Formula; Space group; Theory; net magnetization [Bohr magnetons per atom]
Th2S3; Pnma, No. 62; HSE06; 0.0